Compound & Space group & System & Functional & Remark & Result \\
\hline
wurtzite aluminum nitride & P6_3mc & cadmium substituting for aluminum (CdAl), charge 0, spin 1/2, about C3v symmetry, nucleus: Al with 4 N at 1.87 to 1.90 Å, 1.9 Å from the atom with the most spin, mean of 3 alike & PBEsol on HSE06 geometries & - & quadrupole coupling eQVzz/h of ²⁷Al 4.35 MHz; net spin on the atom (in its Voronoi cell) 0.000 electrons \\
corundum (alumina) & - & chromium substituting for aluminum (CrAl), charge -2, spin 5/2, about C3 symmetry, nucleus: Al with 6 O at 1.80 to 2.10 Å, 2.87 Å from the atom with the most spin, mean of 3 alike & DD-PBE0 on HSE06 geometries & the sign means little, as η is near 1 & quadrupole coupling eQVzz/h of ²⁷Al -3.41 MHz \\